Co1 Fe3 Ni1 Pd1 (Pm, No. 6) | PBEsol+DMFT | calculated energy band gap: 0.00 eV
Co (Fm-3m, No. 225) | HSEsol | calculated energy band gap: 0.00 eV [expt.: band gap 0 eV (A1, metallic, no gap)]